- wurtzite GaN (space group P63mc), Ga on N's site, charge +1, spin 3/2, about C3v symmetry, nucleus: Ga with 4 N at 1.92 to 1.95 Å, 4.99 Å from the atom with the most spin, mean of 6 alike: PBEsol on HSE06 geometries C<sub>Q</sub>(⁶⁹Ga) -7.52 MHz, Voronoi spin population of the atom 0.010 electrons